At the r2SCAN level, Ta2V4FeIr (Pm) shows a S-wave velocity of the polycrystalline material of 3.105 km/s and a θD from the mean sound velocity of 426.2 K.
At the PET-MAD-S 1.6 (machine-learned potential) level, CaIn2Ir (No. 63) shows an E_f of -0.6 eV atom⁻¹.
According to r2SCAN+D3(BJ)-ATM, Zr substituting for Cu in ilmenite-type CuVO3 (R-3) (1 in 8) (remark: doubtful: it includes the strain energy of another functional's geometry) has a substitution energy E_sub of -6.2 eV.
According to HSE06, P substituting for N (site 1 of 7) in Ta2Nb3V2N7 (P3m1) (14.3% P) has a calculated energy gap between occupied and unoccupied states of 0.000 eV.
According to WC, a sheet of SnGeSb4Te8 has a conduction band minimum below the vacuum level of 4.3 eV.
At the HSEsol level, Pd12W (No. 204) shows a calculated bandgap of 0.0 eV.
According to r2SCAN+D3(BJ), H4Hf4I4Se3Te (No. 160) has an E_f of -1.1 eV atom⁻¹.
At the AM05 level, a neutral vacancy on the actinium sublattice in AcNa2S4Y (No. 10) (32 atoms per supercell) shows a net spin magnetisation per cell of 2.999 Bohr magnetons and a maximum local spin moment of 0.255 Bohr magnetons.
According to HSE06, a neutral vacancy on the oxygen sublattice (site 6 of 7) in BaCrO7P2 (No. 2) (44 atoms per supercell) has a mean outward NN displacement Δr around the defect of -0.332 Å and a max. displacement of host atoms of 0.544 Å.
According to HSE06, the (010) surface plane of Al5Co6Ta (No. 65) (d_slab = 6.1 Å) (remark: doubtful: it includes the strain energy of another functional's geometry) has a specific surface energy of 1.9 J/m2.
According to PET-OMat-S (machine-learned potential), Ni4AgS8 (F-43m) (remark: without LO-TO splitting) has a highest optical phonon frequency at Γ of 402 cm^-1.
At the r2SCAN level, the (010) surface plane of ordered LaGa0.5Al2.5 (No. 38) (d_slab = 9.9 Å) (remark: doubtful) shows a D(E) averaged from about 0.2 eV below to about 0.2 eV above EF of 0.561 states/eV per atom.
At the PBEsol level, an aluminum-for-nickel substitution (site 1 of 2) in α-MoNiO4 (1 out of 4) shows a substitution energy E_sub of -4.9 eV.
According to PBEsol, the (010) surface plane of La6P5S (No. 12) (d_slab = 6.3 Å) has a specific surface energy of 1.5 J/m2.
According to PBEsol, ordered Sn0.25Ge0.75S0.5Te0.125Se0.375 (No. 8) has an E_f of -0.3 eV atom⁻¹.
According to PBEsol, the (110) surface of PbSn2S2Se (Cmc21) (17.0 Å film) (remark: doubtful: the cells may differ in a second way, such as a distortion that only some of them made, so their differences needn't come from the stated change) has a specific surface energy of 0.1 J/m2.
At the PBEsol level, the (010) surface plane of TiZnZr4 (No. 65) (d_slab = 12.9 Å) shows a calculated bandgap of 0.0 eV.
According to PET-OMat-S (machine-learned potential), the (001) surface plane of S2Te2Y3 (No. 12) (d_slab = 7.2 Å) has a specific surface energy of 0.3 J/m2.
According to HSE06, NiPY2 (No. 38) has a D(E) averaged from about 0.2 eV below to about 0.2 eV above EF of 0.487 states/eV per atom and a Fermi velocity averaged over the Fermi surface of 3.789 10⁵ m/s.
According to AM05, a neutral vacancy on the hafnium sublattice in CuHf4S8 (No. 119) (26 atoms per supercell) has a D(E) averaged from about 0.4 eV below to about 0.4 eV above EF of 0.353 states/eV per atom.
At the rigid-ion Morse (force field) level, the (010) surface plane of O5Sr2Zn3 (No. 71) (d_slab = 4.2 Å) shows a specific surface energy of 0.8 J/m2.
According to PBEsol+D3(BJ), CdGeK2Se4 (No. 121) (remark: doubtful: it includes the strain energy of another functional's geometry) has an E_f of -0.8 eV atom⁻¹.
At the PBEsol level, MoP2V (No. 164) shows a V/N of 13 Å³ per atom.
At the r2SCAN level, CaCu2Al (P63/mmc) shows an E_f of -0.3 eV atom⁻¹.
At the TM level, NbO5Ta (No. 129) shows an E_f of -2.7 eV atom⁻¹.
At the HSE06 level, a two-dimensional crystal of ordered GeS0.25Se0.75 (No. 36) (1-layer-thick film) shows an ionization potential (IP) of 4.9 eV.
According to HSE06, a neutral gold-on-calcium antisite (next to 4 Au, 8 Ca and 1 Sr) in AuCa2Sr (No. 99) (32 atoms per supercell) has a D(E) averaged from about 0.4 eV below to about 0.4 eV above EF of 0.707 states/eV per atom.
According to LDA, a neutral rhodium-on-gallium antisite in GaLi2Rh (No. 216) (32 atoms per supercell) has a D(E) averaged from about 0.4 eV below to about 0.4 eV above EF of 0.398 states/eV per atom.
According to LDA, a tellurium-for-sulfur substitution (site 2 of 3) in ordered Ga0.75Al0.25Se0.625S0.375 (No. 156) (1 out of 9) (remark: doubtful: it includes the strain energy of another functional's geometry) has a substitution energy E_sub of 0.8 eV.
According to r2SCAN+rVV10, a neutral vacancy on the tungsten sublattice (site 2 of 4) in S9TaTeW4 (No. 160) (45 atoms per supercell) has a mean outward NN displacement Δr around the defect of 0.040 Å and a max. displacement of host atoms of 0.364 Å.
According to r2SCAN, Au4SrZn6 (No. 187) has a D(E) averaged from about 0.4 eV below to about 0.4 eV above EF of 0.350 states/eV per atom.
At the HSE06 level, the (100) surface of Mg2Rh2Al (P4/mbm) (6.3 Å film) (remark: doubtful: it includes the strain energy of another functional's geometry) shows a specific surface energy of 1.9 J/m2.